Relaxed structures from a DFT study of interstitial Ag in Zn2SnO4 (P4122)

They can include metastable forms and reference structures, such as a clean host or a free molecule. Learned potentials proposed many of the starting structures, and made any amorphous part.

A periodic cell (AgO64Sn16Zn32, charge +1), relaxed in r2SCAN with forces of up to 0.21 eV/Å left:
113
Lattice="6.133 6.133 -8.6148 6.133 -6.133 -8.6148 -6.133 6.133 -8.6148" pbc="T T T"
Zn 4.742 6.133 -23.738
O 6.042 4.589 -23.616
O 4.531 3.223 -21.621
Zn 6.182 4.711 -21.588
O 7.715 3.164 -21.444
O 4.544 6.059 -21.295
O 2.813 4.628 -19.546
O 6.296 4.6 -19.514
Sn 7.554 3.033 -19.366
O 6.189 1.534 -19.33
O 9.049 1.548 -19.293
O 2.91 1.568 -19.258
Zn 4.817 5.761 -19.251
O 2.914 7.769 -19.31
Ag 3.759 4.408 -17.498
O 4.592 6.42 -17.36
O 1.576 2.899 -17.287
O 7.711 2.916 -17.302
O 1.585 6.218 -17.27
O 1.525 9.101 -17.322
O 10.681 0.059 -17.19
Sn 3.045 1.319 -17.175
Zn 6.128 1.257 -17.203
Sn 9.181 1.431 -17.226
Sn 3.017 7.683 -17.22
O 4.533 -0.066 -17.125
O 4.652 2.578 -17.001
Zn 7.638 4.576 -16.172
Zn 1.482 4.585 -16.116
Zn 1.543 10.703 -16.121
O 3.21 7.67 -15.163
O 3.165 1.502 -15.093
O -0.108 1.562 -15.089
O 9.357 1.553 -15.139
Sn -1.467 3.089 -15.096
Zn -1.406 6.157 -15.074
O -0.061 7.71 -15.132
Sn -1.446 9.196 -15.066
O 9.357 -1.529 -15.001
Zn 4.757 -0.051 -15.043
O 6.097 1.478 -15.038
Sn 4.713 2.953 -14.985
O 3.2 4.509 -14.979
O 6.011 4.543 -15.039
O -0.102 4.589 -15.018
Zn 4.73 6.124 -15.042
Zn 1.527 1.535 -13.974
Zn 7.716 1.56 -13.974
Zn 1.558 7.672 -13.991
O 4.554 -2.959 -12.998
Sn 9.145 -1.452 -12.963
O 4.542 3.182 -12.957
O -1.595 3.306 -13.044
O -1.604 6.118 -12.984
O 4.535 6.056 -12.964
Sn 3.066 -1.481 -12.909
Zn 6.114 -1.398 -12.897
O 1.584 -0.085 -12.871
O 4.554 -0.099 -12.945
O 7.673 -0.063 -12.888
Sn 3.049 4.671 -12.913
Zn -0.029 4.806 -12.92
Zn 6.104 4.758 -12.929
O 1.558 6.055 -12.876
O 7.684 -2.95 -12.84
O 1.55 3.194 -12.837
O 7.698 3.226 -12.849
Zn -1.618 1.803 -11.9
Zn 4.567 1.52 -11.837
Zn -1.579 7.717 -11.808
Zn 4.56 7.673 -11.833
O -3.238 4.573 -10.874
Sn 7.549 -3.085 -10.763
O 2.944 -1.62 -10.842
O 6.171 -1.582 -10.802
Zn 1.528 -0.011 -10.775
Zn 7.465 0.006 -10.784
O 0.019 1.532 -10.756
Sn 1.41 3.053 -10.782
Sn 7.524 3.09 -10.786
O 0.036 4.546 -10.838
O 2.9 4.539 -10.848
O 6.155 4.577 -10.832
Zn 1.376 6.114 -10.773
O 6.173 -4.574 -10.701
O 2.914 1.572 -10.679
O 6.18 1.566 -10.705
Zn 4.564 -1.567 -9.681
Zn -1.585 4.56 -9.723
Zn 4.547 4.572 -9.695
O 1.555 0.079 -8.672
O 1.559 2.931 -8.71
O -4.629 6.159 -8.653
O 1.569 6.167 -8.663
Zn 6.109 -4.751 -8.61
O 4.557 0.065 -8.56
Sn 3.062 1.443 -8.605
Zn 6.118 1.375 -8.615
Zn 0.047 1.476 -8.565
O 4.547 -3.215 -8.53
O 4.538 2.935 -8.519
O -1.597 2.981 -8.506
Zn 1.54 4.57 -7.532
O -0.085 1.536 -6.509
O 3.179 1.602 -6.542
O 3.167 -1.559 -6.397
Sn -1.443 3.053 -6.441
O -2.952 4.512 -6.356
O -0.047 4.525 -6.379
Zn 1.532 1.566 -5.383
Sn 3.022 -1.379 -4.332
O 1.512 -0.039 -4.258
Zn 1.344 0.002 -2.152

A periodic cell (AgO64Sn16Zn32, charge +3), relaxed in r2SCAN with forces of up to 0.14 eV/Å left:
113
Lattice="6.133 6.133 -8.6148 6.133 -6.133 -8.6148 -6.133 6.133 -8.6148" pbc="T T T"
Zn 4.797 6.181 -23.655
O 6.102 4.614 -23.611
O 4.587 3.286 -21.652
O 4.58 6.112 -21.568
Sn 3.085 4.75 -21.536
Zn 6.146 4.77 -21.496
O 7.729 3.216 -21.398
Zn 4.563 7.7 -20.424
O 2.935 4.55 -19.463
O 6.227 4.576 -19.391
O 2.955 1.535 -19.27
O 9.131 1.621 -19.261
Sn 7.673 3.155 -19.338
O 2.909 7.69 -19.267
O 6.352 1.552 -19.094
Zn 4.585 4.57 -18.33
O 1.509 0.052 -17.254
O 1.644 2.942 -17.288
O 7.986 3.143 -17.307
O 1.51 6.157 -17.267
O 1.566 9.038 -17.289
O 7.751 0.172 -17.16
Zn 0.012 1.405 -17.189
Sn 3.01 1.392 -17.172
Sn 9.309 1.557 -17.191
Sn 3.015 7.499 -17.183
O 10.703 0.094 -17.142
Ag 6.228 1.518 -17.076
O 4.618 2.851 -17.093
O 4.518 6.122 -17.142
Zn 1.547 4.577 -16.117
Zn 1.555 10.687 -16.145
Zn 4.708 -0.048 -15.062
O 3.241 1.528 -15.133
O 6.072 1.523 -15.066
O -0.015 1.609 -15.088
O 9.376 1.651 -15.118
Zn -1.368 6.145 -15.127
Zn 4.712 6.097 -15.062
O -0.088 7.711 -15.092
O 3.164 7.683 -15.114
Sn -1.402 9.271 -15.102
O 3.21 -1.571 -14.992
O 6.04 -1.576 -15.007
O 9.343 -1.524 -14.989
Sn -1.378 3.107 -15.021
Sn 4.663 3.069 -14.986
O 3.184 4.53 -14.953
O 6.075 4.534 -14.985
O -0.041 4.635 -14.942
Zn 1.523 7.71 -13.951
Zn 7.766 1.545 -13.949
Zn 1.561 1.571 -13.923
O 4.578 -2.903 -12.983
O 4.548 -0.019 -12.98
O -1.547 3.247 -12.952
O 4.535 3.204 -12.953
O 4.565 6.072 -12.952
Sn 3.065 -1.409 -12.916
Zn 6.082 -1.323 -12.903
O 7.675 -0.087 -12.871
Sn 3.061 4.709 -12.878
Zn 0.034 4.758 -12.899
Zn 6.126 4.767 -12.891
O 7.929 -3.101 -12.797
O 1.565 -0.046 -12.834
O 1.566 3.237 -12.775
O 7.687 3.181 -12.824
O 1.56 6.096 -12.795
O -1.637 6.119 -12.699
Zn -2.57 7.858 -12.574
Zn 4.536 1.553 -11.789
O 6.201 -1.571 -10.856
O 2.989 -1.494 -10.856
Zn 1.395 0.051 -10.751
O -3.238 4.513 -10.831
O 2.917 4.595 -10.792
O 6.178 4.555 -10.816
Zn -1.276 6.473 -10.78
O 6.215 -4.554 -10.687
Sn 7.571 -3.05 -10.73
Zn 7.506 -0.005 -10.749
O 6.169 1.538 -10.695
O 0.037 1.611 -10.674
Sn 7.528 3.033 -10.741
Sn 1.404 3.112 -10.707
O 0.012 4.663 -10.747
Zn 1.618 6.169 -10.73
O 2.894 1.624 -10.647
Zn 4.6 -1.516 -9.672
Zn 4.591 4.608 -9.654
Zn -1.662 4.257 -9.637
O -1.72 6.071 -8.801
O 1.568 2.988 -8.65
O 1.558 0.12 -8.623
O 4.538 0.098 -8.553
Zn -0.049 1.319 -8.612
Zn 6.114 1.382 -8.599
Sn 3.051 1.489 -8.583
O 4.695 -3.148 -8.479
O -1.591 2.793 -8.465
O 4.552 2.954 -8.521
Zn 1.59 -1.465 -7.473
Zn 1.552 4.592 -7.468
O -0.125 1.525 -6.521
O 3.227 1.595 -6.469
Sn -1.474 3.033 -6.416
O 3.267 -1.5 -6.318
Zn 1.445 1.492 -5.483
Sn 3.039 -1.498 -4.279
O 1.608 -0.043 -4.23
Zn -1.515 1.575 -3.229
Zn 1.321 -0.023 -2.105

A periodic cell (AgO64Sn16Zn32, charge +3, atomic moments summing to 1.9 μB), relaxed in r2SCAN with forces of up to 0.23 eV/Å left:
113
Lattice="6.133 6.133 -8.6148 6.133 -6.133 -8.6148 -6.133 6.133 -8.6148" pbc="T T T"
O 6.111 4.609 -23.611
Zn 4.807 6.168 -23.647
O 4.585 3.286 -21.656
O 4.584 6.113 -21.564
Sn 3.085 4.756 -21.538
Zn 6.143 4.768 -21.495
O 7.734 3.221 -21.422
O 2.926 4.558 -19.464
Sn 7.636 3.109 -19.371
O 6.219 4.563 -19.387
O 2.967 1.543 -19.27
O 6.353 1.534 -19.261
O 2.922 7.708 -19.262
O 9.132 1.625 -19.25
Zn 4.573 4.58 -18.315
O 1.58 0.062 -17.251
O 1.594 2.948 -17.289
O 7.798 2.981 -17.26
O 1.526 6.174 -17.263
O 1.575 9.056 -17.28
O 7.809 0.057 -17.227
Zn 0.027 1.399 -17.188
Sn 3.023 1.46 -17.162
Sn 9.3 1.472 -17.193
Sn 3.027 7.529 -17.178
O 10.751 0.073 -17.142
Ag 6.216 1.481 -17.126
O 4.536 2.932 -17.084
O 4.526 6.151 -17.142
Zn 1.552 4.591 -16.115
O 3.237 1.538 -15.121
O -0.02 1.606 -15.099
O 9.362 1.617 -15.123
Zn -1.368 6.141 -15.125
Zn 4.704 6.114 -15.054
O -0.086 7.708 -15.1
O 3.168 7.704 -15.111
Sn -1.397 9.267 -15.106
O 6.046 -1.561 -14.988
O 3.228 -1.535 -14.978
O 9.348 -1.533 -14.99
Zn 4.726 -0.003 -14.966
O 6.049 1.544 -14.995
Sn -1.401 3.09 -15.039
Sn 4.68 3.081 -14.989
O 3.185 4.541 -14.951
O -0.059 4.617 -14.966
O 6.074 4.559 -14.972
Zn 1.523 7.703 -13.956
Zn 1.559 1.562 -13.924
Zn 7.741 1.556 -13.943
O 4.58 -2.9 -12.971
O -1.55 3.242 -12.968
Sn 3.065 -1.414 -12.89
Zn 6.088 -1.322 -12.883
O 7.678 -0.083 -12.858
O 4.541 -0.027 -12.912
O 4.539 3.219 -12.948
Zn 0.044 4.742 -12.927
Sn 3.066 4.705 -12.881
Zn 6.124 4.775 -12.878
O 4.564 6.079 -12.945
O 7.926 -3.101 -12.798
O 1.563 -0.051 -12.821
O 1.564 3.227 -12.785
O 7.697 3.192 -12.802
O -1.646 6.12 -12.762
O 1.565 6.08 -12.82
Zn -2.587 7.864 -12.597
Zn -1.565 1.572 -11.809
Zn 4.54 1.582 -11.775
Zn -1.281 6.502 -10.856
O 6.198 -1.564 -10.839
O 2.95 -1.54 -10.814
O -3.196 4.544 -10.821
O 2.928 4.577 -10.801
O 6.202 4.572 -10.803
O 0.013 4.659 -10.775
O 6.222 -4.555 -10.68
Sn 7.564 -3.041 -10.734
Zn 1.378 0.035 -10.738
Zn 7.511 0.008 -10.744
O 0.038 1.609 -10.67
O 6.18 1.558 -10.688
Sn 7.549 3.05 -10.724
Sn 1.412 3.105 -10.72
Zn 1.608 6.156 -10.741
O 2.89 1.608 -10.642
Zn 4.594 -1.525 -9.673
Zn 4.598 4.594 -9.662
Zn -1.605 4.298 -9.643
O -1.588 6.197 -8.795
O 1.558 2.953 -8.656
O 1.557 0.082 -8.616
O 4.544 0.086 -8.553
Zn -0.04 1.33 -8.604
Zn 6.116 1.382 -8.6
Sn 3.049 1.462 -8.582
O 4.611 -3.166 -8.491
O -1.588 2.843 -8.46
O 4.543 2.943 -8.524
Zn 1.567 -1.498 -7.466
Zn -4.563 4.566 -7.516
Zn 1.552 4.561 -7.469
O -0.127 1.542 -6.521
O 3.224 1.588 -6.471
Sn -1.472 3.055 -6.409
O 3.245 -1.525 -6.335
Zn 1.44 1.487 -5.485
Sn 3.038 -1.497 -4.29
O 1.614 -0.038 -4.226
Zn -1.514 1.574 -3.219
Zn 1.349 -0.008 -2.101

A periodic cell (AgO64Sn16Zn32, charge -1), relaxed in r2SCAN with forces of up to 0.21 eV/Å left:
113
Lattice="6.133 6.133 -8.6148 6.133 -6.133 -8.6148 -6.133 6.133 -8.6148" pbc="T T T"
Zn 4.797 6.121 -23.683
O 4.583 3.181 -21.611
O 4.589 6.045 -21.582
O 7.73 3.193 -21.461
Sn 3.1 4.66 -21.501
Zn 6.167 4.744 -21.535
Zn 4.59 7.666 -20.463
O 6.219 4.549 -19.452
O 6.222 1.53 -19.353
Sn 7.58 3.041 -19.389
O 2.943 4.524 -19.436
O 2.893 1.578 -19.294
O 9.081 1.568 -19.29
O 2.938 7.736 -19.322
Zn 4.629 4.517 -18.302
O 1.01 3.222 -17.382
O 1.502 6.341 -17.424
Sn 3.212 1.18 -17.282
Zn 6.227 1.27 -17.263
O 7.736 2.893 -17.315
Sn 3.085 7.586 -17.257
O 1.59 9.095 -17.332
O 10.755 0.074 -17.167
Zn 0.034 1.437 -17.209
Sn 9.235 1.423 -17.225
O 4.843 2.778 -17.218
O 4.553 6.172 -17.203
Ag 2.795 3.527 -16.279
Zn 1.004 5.119 -16.134
O 3.163 7.804 -15.203
Zn 4.835 -0.083 -15.056
O 3.342 1.375 -15.125
O 6.26 1.408 -15.106
O 9.384 1.522 -15.141
O -0.036 1.579 -15.096
Zn 4.713 6.103 -15.081
O -0.068 7.667 -15.142
Sn -1.418 9.193 -15.06
O 9.361 -1.597 -14.973
Sn 4.978 2.92 -15.034
Sn -1.455 3.041 -15.037
O 6.13 4.589 -15.001
Zn -1.527 6.179 -15.011
O -0.039 10.681 -15.012
O -0.22 4.624 -14.859
O 2.915 5.14 -14.921
Zn 1.634 1.536 -14.024
Zn 1.568 7.663 -13.99
Zn 7.825 1.521 -13.93
O 4.562 -2.943 -13.024
Zn 6.159 -1.406 -12.954
O 4.595 -0.082 -12.976
O -1.616 3.188 -12.973
O 4.551 3.234 -13.028
Sn 3.087 -1.445 -12.921
O 1.59 -0.071 -12.87
O 7.746 -0.094 -12.852
O 1.606 3.192 -12.868
Sn 3.038 4.742 -12.949
Zn 6.109 4.8 -12.897
O -1.62 6.09 -12.929
O 4.572 6.089 -12.944
O 7.728 -2.948 -12.828
O 7.699 3.198 -12.84
Zn -0.035 4.798 -12.849
O 1.52 6.113 -12.775
Zn 4.563 1.557 -11.895
Zn -1.559 7.699 -11.81
O 2.941 -1.596 -10.85
O 6.145 -1.518 -10.925
O 2.947 4.531 -10.866
Zn 1.4 -0.029 -10.776
Zn 7.471 0.024 -10.832
O 6.169 1.61 -10.76
Sn 1.469 3.029 -10.804
Sn 7.565 3.083 -10.776
O 0.093 4.521 -10.834
O -3.208 4.561 -10.844
O 6.185 4.572 -10.824
Zn 1.417 6.107 -10.751
O 6.17 -4.572 -10.74
Sn 7.514 -3.039 -10.748
O 0.082 1.539 -10.727
O 2.952 1.547 -10.698
Zn -1.528 4.448 -9.762
Zn 4.599 -1.57 -9.699
Zn 4.572 4.601 -9.696
O 1.578 0.037 -8.679
Zn 6.082 1.517 -8.676
O 1.592 2.902 -8.719
O 1.646 6.133 -8.681
O -4.588 6.157 -8.68
Zn 0.005 1.34 -8.625
Sn 3.066 1.415 -8.631
O -1.531 2.884 -8.554
O -1.426 6.009 -8.583
O 4.475 -3.165 -8.483
O 4.591 0.062 -8.544
O 4.543 2.941 -8.524
Zn 1.587 -1.587 -7.567
Zn 1.604 4.529 -7.543
Zn -4.557 4.56 -7.518
O -0.075 1.518 -6.522
O 3.185 1.586 -6.55
Sn -1.425 3.038 -6.474
O 3.168 -1.596 -6.354
O -2.897 4.544 -6.384
O -0.008 4.494 -6.407
Zn 1.528 1.552 -5.37
Sn 3.041 -1.438 -4.294
O 1.554 -0.057 -4.24
Zn -1.569 1.568 -3.231
Zn 1.326 0.024 -2.164

A periodic cell (AgO64Sn16Zn32, charge +2, atomic moments summing to 0.9 μB), relaxed in r2SCAN with forces of up to 0.22 eV/Å left:
113
Lattice="6.133 6.133 -8.6148 6.133 -6.133 -8.6148 -6.133 6.133 -8.6148" pbc="T T T"
Zn 4.727 6.114 -23.708
O 4.533 3.189 -21.634
Zn 6.135 4.772 -21.599
O 4.546 6.074 -21.61
O 7.708 3.182 -21.515
Zn 4.571 7.673 -20.455
Sn 7.547 3.022 -19.451
O 2.939 4.549 -19.478
O 6.218 4.559 -19.534
O 6.168 1.549 -19.333
O 2.941 1.553 -19.291
O 9.058 1.579 -19.311
O 2.929 7.748 -19.308
Zn 4.681 4.551 -18.438
O 7.68 2.926 -17.361
O 1.565 0.1 -17.252
O 1.742 3.006 -17.348
O 1.653 6.254 -17.334
O 1.567 9.089 -17.309
O 4.594 0.059 -17.18
O 10.653 0.054 -17.178
Sn 3.108 1.417 -17.217
Zn 6.142 1.382 -17.235
Sn 9.153 1.426 -17.242
O 4.453 6.106 -17.176
Sn 3.1 7.678 -17.249
O 4.531 3.003 -17.114
Ag 0.167 4.588 -16.922
Zn 2.725 4.691 -16.728
Zn 7.664 4.555 -16.166
O 9.273 1.53 -15.157
O -0.104 1.592 -15.166
O 3.234 1.576 -15.153
O -0.092 7.669 -15.164
O 3.223 7.717 -15.178
Zn 4.771 -0.016 -15.079
O 6.096 1.533 -15.135
Sn -1.449 9.194 -15.084
O -0.077 10.697 -15.051
Sn -1.561 3.009 -14.994
Sn 4.761 3.032 -15.007
O 6.102 4.559 -14.983
Zn 4.801 6.14 -15.008
Zn -1.497 6.168 -14.993
O -0.214 4.563 -14.897
O 3.327 4.558 -14.941
Zn 7.667 1.548 -13.958
Zn 1.542 1.595 -14.048
Zn 1.547 7.649 -14.042
O 4.575 -2.91 -12.992
Sn 3.04 -1.433 -12.993
O -1.629 3.193 -12.956
O 4.553 3.198 -12.96
Zn 6.122 -1.391 -12.939
Sn 9.194 -1.445 -12.944
O 4.575 -0.087 -12.949
O 1.559 -0.043 -12.936
Zn -0.03 4.741 -12.877
Sn 3.05 4.692 -12.901
Zn 6.112 4.769 -12.88
O -1.599 6.055 -12.937
O 1.545 6.059 -12.874
O 4.551 6.076 -12.936
O 7.666 -2.915 -12.843
O 7.676 -0.088 -12.847
O 1.555 3.205 -12.84
O 7.677 3.201 -12.817
Zn 4.565 1.546 -11.83
Zn -1.568 7.683 -11.85
O 2.833 -1.571 -10.939
Sn 7.607 -3.112 -10.812
Zn 1.373 0.009 -10.824
Zn 7.552 0.062 -10.823
Sn 1.414 3.047 -10.769
Sn 7.537 3.085 -10.762
O 0.043 4.549 -10.831
O 2.898 4.543 -10.841
O -3.235 4.569 -10.822
O 6.169 4.583 -10.788
Zn 1.362 6.111 -10.771
O 6.185 -4.544 -10.655
O 0.039 1.538 -10.697
O 2.909 1.554 -10.691
O 6.185 1.564 -10.688
O 6.223 -1.573 -10.616
Zn 4.323 -1.564 -9.809
Zn -1.561 4.584 -9.704
Zn 4.533 4.566 -9.69
O 1.551 0.036 -8.689
O 1.558 2.913 -8.704
O 1.545 6.175 -8.688
Zn 6.088 -4.82 -8.604
O 4.536 0.038 -8.587
Zn -0.005 1.339 -8.616
Sn 3.03 1.436 -8.62
Zn 6.109 1.462 -8.62
O 4.484 -3.179 -8.501
O -1.525 2.932 -8.534
O 4.527 2.914 -8.534
Zn 1.544 4.562 -7.559
Zn -4.578 4.595 -7.539
O -0.052 1.548 -6.532
O 3.184 1.561 -6.547
Sn -1.413 3.061 -6.451
O 3.186 4.54 -6.388
O -2.907 4.553 -6.42
O -0.051 4.559 -6.405
O 3.133 -1.593 -6.344
Zn 1.55 1.54 -5.379
Sn 3.021 -1.434 -4.274
O 1.541 -0.04 -4.211
Zn -1.558 1.561 -3.216
Zn 1.365 -0.004 -2.115

A periodic cell (AgO64Sn16Zn32, charge +4, atomic moments summing to 0.9 μB), relaxed in r2SCAN with forces of up to 0.23 eV/Å left:
113
Lattice="6.133 6.133 -8.6148 6.133 -6.133 -8.6148 -6.133 6.133 -8.6148" pbc="T T T"
O 6.104 4.612 -23.614
Zn 4.808 6.173 -23.646
O 4.583 3.288 -21.66
O 4.58 6.114 -21.568
Sn 3.083 4.754 -21.54
Zn 6.14 4.769 -21.502
O 7.724 3.207 -21.407
O 2.932 4.553 -19.466
Sn 7.654 3.135 -19.363
O 6.221 4.559 -19.389
O 2.977 1.533 -19.266
O 2.919 7.703 -19.267
O 9.113 1.621 -19.244
O 6.339 1.529 -19.112
Zn 4.574 4.595 -18.338
O 1.56 0.054 -17.25
O 1.63 2.949 -17.286
O 7.833 3.028 -17.258
O 1.52 6.168 -17.268
O 1.576 9.051 -17.284
O 7.731 0.143 -17.176
Zn 0.024 1.4 -17.19
Sn 3.011 1.432 -17.167
Sn 9.312 1.505 -17.189
Sn 3.024 7.515 -17.182
O 10.725 0.077 -17.149
Ag 6.214 1.502 -17.105
O 4.628 2.862 -17.094
O 4.523 6.132 -17.14
Zn 1.55 4.598 -16.115
Zn 1.561 10.685 -16.131
O 3.253 1.538 -15.131
O 6.079 1.527 -15.091
O -0.013 1.609 -15.111
O 9.372 1.629 -15.126
Zn -1.368 6.146 -15.129
Zn 4.705 6.112 -15.054
O -0.088 7.711 -15.101
O 3.167 7.692 -15.114
Sn -1.403 9.269 -15.112
O 6.034 -1.564 -14.989
O 3.218 -1.549 -14.978
O 9.34 -1.522 -14.995
Zn 4.703 -0.029 -14.986
Sn -1.388 3.099 -15.034
Sn 4.666 3.084 -14.974
O 3.187 4.534 -14.955
O 6.072 4.543 -14.972
O -0.051 4.625 -14.963
Zn 1.522 7.704 -13.971
Zn 7.775 1.547 -13.937
Zn 1.557 1.565 -13.922
O 4.573 -2.901 -12.969
O -1.544 3.245 -12.965
Sn 3.06 -1.416 -12.895
Zn 6.086 -1.33 -12.885
O 7.672 -0.084 -12.868
O 4.544 -0.022 -12.938
O 4.543 3.204 -12.945
Zn 0.041 4.743 -12.928
Sn 3.066 4.708 -12.882
Zn 6.126 4.777 -12.877
O 4.562 6.077 -12.941
O 7.925 -3.104 -12.796
O 1.563 -0.051 -12.825
O 1.57 3.234 -12.78
O 7.695 3.185 -12.815
O -1.641 6.125 -12.753
O 1.558 6.093 -12.805
Zn -2.592 7.865 -12.604
Zn -1.568 1.57 -11.811
Zn 4.539 1.565 -11.764
Zn -1.297 6.473 -10.851
O 6.206 -1.568 -10.846
O 2.965 -1.528 -10.821
O -3.2 4.54 -10.827
O 2.918 4.592 -10.794
O 6.2 4.568 -10.81
O 0.016 4.675 -10.766
Zn 1.617 6.155 -10.754
O 6.221 -4.553 -10.668
Sn 7.574 -3.045 -10.733
Zn 1.38 0.045 -10.744
Zn 7.51 0.008 -10.746
O 0.034 1.612 -10.67
O 6.179 1.552 -10.691
Sn 7.545 3.043 -10.731
Sn 1.407 3.104 -10.712
O 2.886 1.613 -10.645
Zn 4.61 -1.507 -9.677
Zn -1.615 4.27 -9.652
Zn 4.603 4.587 -9.664
O -1.61 6.165 -8.782
O 1.558 2.975 -8.654
O 1.555 0.097 -8.622
O 4.54 0.092 -8.554
Zn -0.046 1.329 -8.605
Zn 6.116 1.387 -8.6
Sn 3.049 1.476 -8.582
O 4.635 -3.158 -8.493
O -1.591 2.828 -8.46
O 4.546 2.949 -8.527
Zn 1.573 -1.462 -7.455
Zn 1.539 4.558 -7.452
O -0.128 1.534 -6.52
O 3.222 1.592 -6.469
Sn -1.476 3.042 -6.408
O 3.252 -1.52 -6.335
Zn 1.439 1.487 -5.488
Sn 3.042 -1.5 -4.292
O 1.616 -0.041 -4.227
Zn -1.511 1.575 -3.217
Zn 1.343 -0.012 -2.109

A periodic cell (AgO64Sn16Zn32, charge +2, atomic moments summing to 0.9 μB), relaxed in r2SCAN with forces of up to 0.23 eV/Å left:
113
Lattice="6.133 6.133 -8.6148 6.133 -6.133 -8.6148 -6.133 6.133 -8.6148" pbc="T T T"
Zn 4.741 6.17 -23.658
O 6.043 4.58 -23.589
O 4.475 3.195 -21.606
O 4.549 6.089 -21.558
Zn 6.148 4.873 -21.487
O 7.671 3.431 -21.316
O 6.208 1.632 -19.44
O 2.876 4.595 -19.42
O 6.172 4.645 -19.365
O 9 1.615 -19.278
Sn 7.604 3.215 -19.262
O 2.887 7.693 -19.302
O 2.808 1.581 -19.24
Zn 4.545 4.602 -18.278
O 7.668 0.116 -17.257
O 1.533 2.896 -17.299
Sn 3.135 7.628 -17.271
O 1.581 9.065 -17.305
O 1.538 0.051 -17.25
O 4.577 0.111 -17.197
Sn 3.031 1.425 -17.184
Zn 6.121 1.422 -17.176
Sn 9.189 1.466 -17.2
O 4.539 2.924 -17.153
O 7.67 2.954 -17.245
O 4.587 6.225 -17.186
O 10.668 0.078 -17.146
O 1.583 6.281 -16.922
Zn 1.532 4.417 -16.143
Zn 1.537 10.7 -16.108
O 3.301 7.709 -15.202
Zn 4.747 0.032 -15.06
O -0.074 1.597 -15.108
O 3.201 1.6 -15.137
O 6.067 1.593 -15.114
O 9.323 1.602 -15.134
Sn -1.462 3.082 -15.061
Sn 4.7 3.088 -15.08
Zn -1.497 6.125 -15.096
Zn 4.804 6.176 -15.071
O -0.109 7.703 -15.104
Sn -1.502 9.269 -15.09
O 3.195 -1.533 -14.968
O 6.059 -1.52 -15.006
O 9.304 -1.523 -14.966
O -0.092 4.596 -15.017
O 3.189 4.555 -14.981
O 6.061 4.598 -15.006
Zn 1.679 6.722 -14.883
Zn 1.552 1.59 -13.987
Zn 7.677 1.596 -13.981
O 1.563 5.949 -13.064
O 4.541 -2.878 -12.979
O 4.591 -0.017 -12.958
O -1.589 3.226 -12.985
O 4.583 3.203 -13
O 4.549 6.081 -12.964
Ag 0.328 7.816 -13
Sn 3.082 -1.359 -12.891
Zn 6.125 -1.359 -12.917
Sn 9.172 -1.405 -12.888
O 7.684 -0.031 -12.873
Sn 3.111 4.647 -12.888
Sn -3.085 4.711 -12.891
Zn -0.02 4.653 -12.899
Zn 6.136 4.789 -12.915
O -1.566 6.103 -12.946
O 7.681 -2.894 -12.798
O 1.588 0.029 -12.82
O 1.591 3.199 -12.801
O 7.7 3.234 -12.813
Zn 4.515 7.719 -11.857
Zn -1.558 1.576 -11.83
Zn 4.573 1.576 -11.824
Zn -1.845 7.691 -11.779
O 2.963 -1.478 -10.791
O 6.194 -1.479 -10.758
Zn 7.503 0.055 -10.832
O -3.204 4.577 -10.829
O 0.079 4.635 -10.824
O 2.911 4.622 -10.834
O 6.166 4.592 -10.811
O 6.121 -4.53 -10.694
Sn 7.492 -3.031 -10.737
Zn 1.362 0.079 -10.745
O 0.038 1.629 -10.682
O 2.936 1.637 -10.661
O 6.203 1.585 -10.687
Sn 1.431 3.105 -10.738
Sn 7.553 3.115 -10.749
Zn 1.42 6.142 -10.687
Zn -1.548 4.618 -9.684
Zn 4.562 4.611 -9.673
Zn 4.581 -1.511 -9.638
Zn 6.113 1.425 -8.657
O 1.583 2.985 -8.677
Zn 6.105 -4.766 -8.593
O 1.572 0.104 -8.643
Zn 0.014 1.423 -8.578
Sn 3.058 1.486 -8.605
O 4.523 -3.171 -8.508
O 4.57 0.121 -8.536
O -1.556 2.993 -8.525
O 4.57 2.959 -8.52
Zn 1.542 -1.495 -7.501
Zn 1.529 4.624 -7.513
O -0.05 1.627 -6.497
O 3.187 1.616 -6.53
Sn -1.444 3.117 -6.436
O 3.188 -1.544 -6.346
Zn 1.537 1.598 -5.355
O 1.572 -0.024 -4.226
Zn 1.303 0.033 -2.128
